Calculated properties

At the r²SCAN+rVV10//rev-vdW-DF2 level, the dissociation of adsorbed OCHCH2CO into adsorbed OCCH2CO and H on Ir(100) (remark: the same calculation in rev-vdW-DF2 missed its lab check) shows an activation barrier relative to the adsorbed reactant of 0.29 eV.
At the r²SCAN on HSE06 geometries level, a S–Si defect pair (SGe–SiGe) in diamond-cubic germanium (at the measured lattice, charge +1, spin 1/2, about Cs symmetry, nucleus: Ge with 4 Ge at 2.44 to 2.45 Å, 6.09 Å from the atom with the most spin, mean of 2 alike) (remark: the isotropic part lacks core polarization) shows an isotropic component of the germanium-73 hyperfine tensor of -12.4 MHz and a ⁷³Ge anisotropic hf coupling A_aniso (A∥ = A_iso + 2A_aniso) of -1.19 MHz.
At the DD-PBE0 on HSE06 geometries level, As on Ge's site in rutile GeO2 [P42/mnm] (charge 0, spin 1/2, about D2h symmetry, nucleus: O with 2 Ge at 1.87 to 1.91 Å and 1 As at 1.93 Å, 1.93 Å from the atom with the most spin, mean of 4 alike) (remark: this charge is never the stable one) shows an a_iso(¹⁷O) of -109 MHz, a ¹⁷O anisotropic HFCC A_aniso (A∥ = A_iso + 2A_aniso) of -15.9 MHz, a quadrupolar coupling constant χ of oxygen-17 of 8.24 MHz and a spin density integrated over the atom's Voronoi cell of 0.098 electrons.
According to r²SCAN+rVV10, an isolated Cl atom on free-standing pristine single-layer 1H-WSe2 (remark: r2SCAN+rVV10 missed the one such barrier measured; bonds of the sheet break open; new bonds form within the sheet; the atom probably desorbs more easily than it passes) has a sheet-crossing barrier Eb referenced to the landing site of 6.69 eV.
At the PBEsol on r²SCAN geometries level, Nb migration by the vacancy mechanism in Ta2C [P-3m1] (on Ta's site, paired with a vacancy of Ta, rich limits set by the pure elements or spontaneous vacancies, ignoring other compounds) (remark: the same calculation in r2SCAN missed its lab check; diffusion in real samples may be far faster) shows an Ea for diffusion, equilibrium cv, Ta-rich of 8.79 eV and an Ea for diffusion, equilibrium cv, C-rich of 7.79 eV.
At the rev-vdW-DF2 level, the reaction Cu(P(CH3)3)Cp(g) + 1/2 CH3CH(CH3)OH(g) → Cu(s) + CpH(g) + P(CH3)3(g) + 1/2 CH3C(CH3)O(g) (remark: this method missed its lab check, putting depositions too far uphill) shows an E_elec(products) − E_elec(reactants) of 0.01 eV, a reaction free energy at 200 °C with each gas at 1 bar of -0.76 eV, a reaction free energy at 300 °C with each gas at 1 bar of -0.90 eV and a reaction free energy at 400 °C with each gas at 1 bar of -1.04 eV.
According to LAK on r²SCAN geometries, a Zn atom (bonded to 4 O; 2.87 Å from the defect) at an O vacancy holding two H (charge 0; as two H on metals; the missing O was bonded to 3 In and 1 Zn; nearest metals In at 2.0 Å, In at 2.1 Å, Zn at 2.5 Å, In at 2.6 Å and Zn at 3.2 Å) in amorphous oxide with a metal composition of In:Ga:Zn = 2:1:3 (remark: such values missed their lab check; a learned potential made the glass; the sign means little, as η is near 1) has a C_Q(⁶⁷Zn) of 25.9 MHz.
According to r2SCAN, an O atom (bonded to 2 In and 2 Ga; 2.72 Å from the defect) at an O vacancy (charge 0; the missing O was bonded to 2 In and 2 Ga; nearest metals Ga at 1.6 Å, In at 2.1 Å, Ga at 2.2 Å, In at 2.4 Å and Ga at 3.4 Å) in amorphous indium gallium oxide with an atomic In:Ga ratio of 2:1 (remark: not checked against measurements; a learned potential made the glass; the structure isn't a minimum in HSE06; with the core hole its sign may differ) has an initial-state O 1s core-level shift (CLS) from the mean O binding energy in the defect-free film of 0.15 eV and a change in the atom's initial-state O 1s binding energy on introducing the defect of 0.14 eV.
At the r²SCAN+rVV10 level, SiMe3Cl adsorbed on fluorinated α-Al2O3(1-102), with 8.2 terminal F and 8.2 bridging F per nm² (coverage 0.82 × 10¹⁴ cm⁻², molecular state) (remark: the surface is metastable, as it has a lower form; a bond of the surface opens) shows a surface deformation energy of 1.01 eV, an adsorbate strain energy (distortion/interaction analysis) of 0.22 eV, an adsorbate-surface interaction energy relative to the deformed fragments of -2.45 eV and an adsorption energy contribution from nonlocal vdW correlation of -0.31 eV.
At the r²SCAN on HSE06 geometries level, Li on Zn's site next to S on O's site in wurtzite ZnO [P63mc] (charge 0, spin 1/2, about Cs symmetry, nucleus: Li with 3 O at 1.87 to 1.88 Å and 1 S at 2.43 Å, part of the defect, 2.43 Å from the atom with the most spin) (remark: this charge is never the stable one) shows a ⁷Li Fermi contact coupling A_iso of -3.54 MHz, a lithium-7 axial hyperfine parameter (A∥ − a_iso)/2 of 1.14 MHz, a ⁷Li quadrupole coupling constant (QCC) of -0.34 MHz and a spin density integrated over the atom's Voronoi cell of 0.016 electrons.
At the transition-state theory with Eckart tunneling on ωB97M-V//ωB97X-D3(BJ) level, the insertion reaction Ti(CH3)Cl3 + SiF2 → Ti(SiClF2)(CH3)Cl2 in the gas phase (remark: this method missed its lab check on rates; overstated, as the saddle lies below the reactants; may be far slower at low pressure) shows a log10(k∞/k_coll) at 100 °C of -6.0, a log10(k∞/k_coll) at 200 °C of -5.9, a log10(k∞/k_coll) at 300 °C of -5.8 and a log10(k∞/k_coll) at 400 °C of -5.7.
At the r²SCAN+rVV10 + harmonic transition-state theory on rescaled r²SCAN geometries and vibrations level, Cl migration by the interstitial mechanism in Ta2AlC [P63/mmc] (in the fastest direction, within the (001) plane, under 1 bar each of HCl and H2, as if the solution stayed dilute and no compound formed) (remark: not checked against measurements) shows a base-10 logarithm of the permeability in atoms per meter per second at 100 °C of -55.3, a base-10 logarithm of the permeability in atoms per meter per second at 400 °C of -23.0 and a base-10 logarithm of the permeability in atoms per meter per second at 800 °C of -7.9.
At the ωB97M-V//ωB97X-D3(BJ) level, the gas-phase dissociation MgCp(tBu) → Mg(tBu) + Cp (remark: not checked against measurements) shows a ΔE_diss(0 K) of 3.58 eV.
At the PBEsol on rescaled r²SCAN geometries level, a N interstitial defect (N(i)) in titanium disilicide [Cmcm] (energetically preferred site, N with 3 Si and 2 Ti neighbors, referenced to N2 gas) (remark: not checked against measurements) shows a dissolution energy neglecting zero-point vibrations of 0.95 eV and a solution energy including r2SCAN zero-point energy of 0.99 eV.
According to r²SCAN+rVV10, a single Al adatom on W(110) under 1.5% of biaxial compression (remark: not checked against measurements) has a ΔE_hop, easy direction of 0.588 eV.
At the LAK on r²SCAN geometries level, an O atom (bonded to 3 Ga; 3.45 Å from the defect) at an O vacancy holding one H (charge +1; as H on metal; the missing O was bonded to 3 Ga; nearest metals Ga at 1.9 Å, Ga at 2.0 Å, Ga at 2.3 Å, Ga at 3.4 Å and Ga at 3.4 Å) in amorphous gallium zinc oxide with an atomic Ga:Zn ratio of 5:1 (remark: such values missed their lab check; a learned potential made the glass) shows a ¹⁷O NMR quadrupolar coupling parameter C_Q of 4.97 MHz.
According to LDA on r²SCAN+rVV10 geometries, a shorted metal-ferroelectric-metal structure of Pca2_1 Hf0.5Zr0.5O2(001) with W(110) as top and bottom electrodes (8 cation planes thick, ordered alloy, bcc W strained to the oxide's in-plane lattice, abrupt single-domain model, P relative to fluorite (cubic), top W electrode with its interface plane replaced by Ta, P away from the top interface) (remark: the same calculation in HSE06 missed its lab check) has an electron barrier Φe at the interface with negative bound polarization charge of 1.10 eV, an electron injection barrier at the electrode to which the polarization points of 1.68 eV, a hole Schottky barrier height with polarization pointing away from the interface of 2.91 eV and a hole barrier Φh at the interface with positive bound polarization charge of 2.33 eV.
At the r²SCAN ΔSCF on r²SCAN+rVV10 geometries level, a Cl atom (in AlClHO; bonded to Al; accepting an H bond from O) of the adsorbed product of the step O-AlCl2* + H2O → O-AlCl(OH)* + HCl (earlier: AlCl3 monomer binds at O-H and loses Cl as HCl) on hydroxylated (0001) slab of hexagonal La2O3 (OH coverage: 10.0 nm⁻²) (surface concentration Γ = 0.83 nm⁻²) (remark: its lab check passed, but had no case like this; one of several forms of this termination; the surface is metastable, as it has a lower form; the product may have lower forms; a little less sure, as it converged slowly) shows an EB(Cl 2p3/2) (adsorbate-free surface E_vac = 0, calibrated to one experimental line) of 203.00 eV.
According to LAK ΔSCF on r²SCAN geometries, a Ga atom (with a share of the trapped electrons; neighbours O at 1.88, 1.90 and 1.96 Å; nearest metal In at 2.71 Å; 1.75 Å from the defect) at an O vacancy with one H 2.7 Å away (charge -1; as H on metal; the missing O was bonded to 2 In and 1 Ga; the metals nearest to the vacant site are In at 1.5 Å, Ga at 1.7 Å, In at 2.9 Å, Zn at 3.2 Å and In at 3.3 Å) in amorphous oxide with a metal composition of In:Ga:Zn = 3:1:1 (remark: not checked against measurements; a learned potential made the glass; metals trap two of the electrons, and in HSE06 such forms are almost never as stable as charge +1; includes a lasting rearrangement of the glass; without the cell's charged background, about 0.2 eV higher per unit of positive charge) has a Ga 2p core-level binding energy shift relative to the Ga average in the defect-free film of -0.21 eV.
At the DD-RSH-CAM level, a Ni atom occupying a Bi lattice site (NiBi) in rhombohedral dibismuth tritelluride (remark: this charge state isn't settled) shows a r_min(Ni–Te), charge state q = -1 of 2.84 Å and an off-center distance of the Ni dopant, charge state -1 of 0.14 Å.
At the r²SCAN molecular dynamics level, one impact of a neutral 15 eV Ar atom on initially clean buckled-dimer Si(100)-p(2×2) with 13.5 F atoms added per nm² (incident along the normal, aimed at a point 0.1 Å from the middle of the widest gap between the top atoms, trajectory axis 1.44 Å from F sitting 0.5 Å below the top and 0.89 Å from Si sitting 3.5 Å below the top, slab temperature 0 K, depth below the host's uppermost atom (above it counts as negative)) (remark: one trajectory, not a mean) shows a kinetic energy of the substrate at t = 289.8 fs of 4.89 eV and a kinetic energy of the substrate at t = 331.8 fs of 4.14 eV.
At the r2SCAN level, an O vacancy with added H near the interface of amorphous HfO2 on amorphous Al2O3 (0.9 Å into the amorphous Al2O3 from interface 1) (remark: one site in one model; includes a wider rearrangement of the stack; not checked against measurements) shows a binding energy of H relative to a free H atom (positive if bound), Fermi level at the CBM of amorphous HfO2 of 3.18 eV.
At the LAK on r²SCAN geometries level, an In atom (bonded to 5 O; 3.78 Å from the defect) at interstitial H (charge +1; as a hydroxyl; nearest metals Zn at 2.3 Å, In at 2.4 Å, In at 2.4 Å, In at 2.6 Å and In at 3.7 Å) in amorphous In-Zn oxide (In:Zn = 5:1) (remark: such values missed their lab check, which had only other elements; a learned potential made the glass; the sign means little, as η is near 1) shows a C_Q (e²qQ/h) of ¹¹⁵In of 307 MHz.
According to r²SCAN+rVV10//rev-vdW-DF2, Rh(C2H4)2 adsorbed on Al/Rh-terminated RhAl(110) precovered with 5.9 AlCl per nm² (1.01 nm² cell) (remark: the same calculation in rev-vdW-DF2 missed its lab check on clean surfaces) has a formation energy relative to Rh(s), CH4(g) and H2(g) of 3.10 eV and an adsorption energy penalty vs. the clean surface (positive = weaker binding) of -0.34 eV.
According to r²SCAN+rVV10, the band of the Si-O stretch of OH bonded to Si (mixed with the motion of the slab's own bonds; bend of OH bonded to Si; the higher in wavenumber of 2 such; 3 modes per cell) at the reacting site before the step O-SiMe3* + [AlMe2(OiPr)]2 → O-Al2Me3(OiPr)2* + SiMe4 (earlier: SiMe3(NMe2) binds at O-H and loses NMe2 as HNMe2) on α-cristobalite SiO2(101) with a single-silanol density of 4.9 nm⁻² (A_cell = 1.6 nm²) has a mean length of the bonds involved in the stretch of 1.626 Å, a Cartesian force constant of the bonded pair projected onto the bond axis of 27.0 eV/Å² and an assigned motion's contribution to the vibrational band of 54 %.
According to RPBE//rev-vdW-DF2, the surface reaction SiH3N(C(CH3)(NCH(CH3)2))(CH(CH3)2)(ads) → SiH2N(C(CH3)(NCH(CH3)2))(CH(CH3)2)(ads) + H(ads) on Co(0001) (remark: a lower, chelated state may have been missed; the path may rise further; it probably has a faster way to split; only an estimate, as no saddle converged; further bonds break past the saddle; the reactant is unbound in this method, so this means little) has an activation barrier relative to the adsorbed reactant of 0.60 eV.
According to r2SCAN, chromium at the [1-10] tilt Σ11 (113) symmetric coincidence-site-lattice grain boundary in FCC Rh (solute coverage of one atom per 0.84 nm²) (remark: only its sign was checked against measurements) has a Rice-Wang change in work of separation per solute atom, solute at its most stable site on either fracture surface (negative if embrittling) of -0.10 eV and an areal change in separation energy caused by the solute, for the most favorable site on either fracture surface of -0.02 J/m^2.
At the LAK on r²SCAN geometries level, an O atom (bonded to 4 Zn; 3.61 Å from the defect) at interstitial H (charge -1; as a hydroxyl; nearest metals Zn at 2.3 Å, Zn at 2.5 Å, Zn at 2.5 Å, Zn at 2.6 Å and Ga at 2.9 Å) in amorphous oxide with a metal composition of In:Ga:Zn = 1:1:4 (remark: such values missed their lab check; a learned potential made the glass; it may ionize in a larger cell; metals trap two of the electrons, and in HSE06 such forms are almost never as stable as charge +1; includes a lasting rearrangement of the glass) shows a ¹⁷O NMR quadrupolar coupling parameter C_Q of -1.46 MHz.
According to HSE06, an O–Si defect pair (OAs–SiAs) in zinc-blende gallium monoarsenide (charge -1, spin 1/2, about C1 symmetry, nucleus: Ga with 4 As at 2.45 to 2.46 Å, 4.05 Å from the atom with the most spin, the higher in isotropic coupling's size of 2 such) (remark: this charge is never the stable one) has a spin density integrated over the atom's Voronoi cell of 0.027 electrons, a PAW-sphere s spin population of the atom of 0.009 electrons, a spin-up minus spin-down p occupation in the atom's PAW sphere of 0.011 electrons and a Nd↑ − Nd↓ in the atom's PAW sphere of 0.003 electrons.
At the HSE06 level, a N–Si defect pair (NO–SiZr) in monoclinic zirconium(IV) oxide (ground-state configuration in each charge state) (remark: not checked against measurements) shows a ΔV_rel (q = +3, EF = EV) of -1.6 Å³, a relaxation volume of the defect with charge +3, electron chemical potential at the CBM of -3.3 Å³, a linear strain dependence of the formation energy under in-plane biaxial tension on (001), defect charge +3, Fermi level pinned at the valence band edge of 7 meV/% and a strain sensitivity of the charged-state formation energy at the VBM, q = +3, uniaxial tensile stress along [100], signed per unit tensile strain of -2 meV/%.
According to PBEsol + Landauer transport, Ag substituting for Ni at the Σ3 (111)[1-10] symmetric tilt grain boundary in CsCl-type NiAl (1.76 solute atoms per nm²) (remark: the same calculation in r2SCAN missed its lab check on pure metals' clean boundaries; may not be converged) has an impurity-induced excess boundary resistance (resistance × area) of 0.055 fΩ m², an AR of 0.734 fΩ m², an average electron reflection coefficient of 44.3 % and an area-normalized Landauer conductance of 0.6037 ×10¹⁵ S/m².
According to HSE06, interstitial oxygen near the interface between amorphous HfO2 and the underlying amorphous SiO2 (site in a-HfO2 at 3.4 Å from interface no. 2, bound to 2 O in the +2 state and to 4 Hf in the -2 state) (remark: one site in one model; a metastable level; the glass itself may hold the carrier; its depth differs with its charge; this method missed its lab check) has an E(+1/0) − EV, with EV of amorphous HfO2 of 0.10 eV, an E_CBM(a-HfO2) − ε(+1/0) of 5.45 eV, an E(+1/0) − EV, with EV of amorphous SiO2 of 0.62 eV and an E_CBM(a-SiO2) − ε(+1/0) of 6.85 eV.